Simulation summary

crystal  symmetry  system  theory  result
A15 Cr3Pt  Pm-3n  -  PBEsol+DMFT  maximum dynamically screened moment of a d shell in the paramagnetic state 0.552 μB; largest instantaneous d-shell magnetic moment 2.125 μB; quasiparticle mass renormalisation 1.576
Fe2RuNi2Cu  No. 5  -  PBEsol+DMFT  maximum dynamically screened moment of a d shell in the paramagnetic state 2.092 μB; largest instantaneous d-shell magnetic moment 2.502 μB
LaMn2BSi2  No. 123  -  PBEsol+DMFT  maximum dynamically screened moment of a d shell in the paramagnetic state 0.753 μB; largest instantaneous d-shell magnetic moment 2.005 μB
TiIrAl3  Pm-3m  neutral H interstitial, 30-atom cell  PBEsol+DMFT  maximum dynamically screened moment of a d shell in the paramagnetic state 0.623 μB; largest instantaneous d-shell magnetic moment 1.756 μB
FeCoSi(10-10) surface  No. 189  thickness t = 10.1 Å  PBEsol+DMFT  maximum dynamically screened moment of a d shell in the paramagnetic state 2.013 μB; largest instantaneous d-shell magnetic moment 2.394 μB; quasiparticle mass renormalisation 3.470
Fe2NiAs  No. 139  -  PBEsol+DMFT  maximum dynamically screened moment of a d shell in the paramagnetic state 2.045 μB; largest instantaneous d-shell magnetic moment 2.450 μB
KCuFCl2  I4/mcm  (100) surface, 3.5 Å film  PBEsol+DMFT  maximum dynamically screened moment of a d shell in the paramagnetic state 0.874 μB; largest instantaneous d-shell magnetic moment 0.945 μB
Nb4AlC3 MAX phase  -  Fe(Al) center, doped with 25% iron  PBEsol+DMFT  maximum dynamically screened moment of a d shell in the paramagnetic state 2.077 μB; largest instantaneous d-shell magnetic moment 2.534 μB
NbGeTe4  Cmc21  sheet, 1 layer  PBEsol+DMFT  maximum dynamically screened moment of a d shell in the paramagnetic state 0.112 μB; largest instantaneous d-shell magnetic moment 1.724 μB; quasiparticle mass renormalisation 1.033
sulvanite-type copper vanadium telluride  -  -  PBEsol+DMFT  maximum dynamically screened moment of a d shell in the paramagnetic state 0.092 μB; largest instantaneous d-shell magnetic moment 1.885 μB
Ti4CSb2(001) surface  No. 139  thickness t = 14.0 Å  PBEsol+DMFT  maximum dynamically screened moment of a d shell in the paramagnetic state 0.399 μB; largest instantaneous d-shell magnetic moment 1.677 μB; quasiparticle mass renormalisation 1.309
Ti2Co3Ni  No. 166  Hf(Ti) center, 1/8 substitution  PBEsol+DMFT  maximum dynamically screened moment of a d shell in the paramagnetic state 0.364 μB; largest instantaneous d-shell magnetic moment 1.643 μB